| Formula | Symmetry | Theory | Remark | Energy of mixing from AgZn2 and AgMg2 in the P63/mmc structure [meV/atom] |
|---|---|---|---|---|
| Ag2Mg3Zn | P63/mmc | GGA-PBEsol | doubtful: the cell and its end members may not have kept one structure | -62.27 |